Calculations on the (012) face of Sc₂Au intermetallic (space group Pnma, #62) with DFT (LDA) yield an E_vac − EF of 3.6 eV.